{"formula": "InSe", "case": "two-dimensional structure, bilayer, 180° twist, Se on top of In", "xc": "r2SCAN", "E_vac − E_CBM [eV]": 4.5}
{"formula": "rhombohedral BrClK₂", "sg": "R3̄m", "xc": "PBEsol+D3(BJ)", "mean atomic volume [Å3/atom]": 31}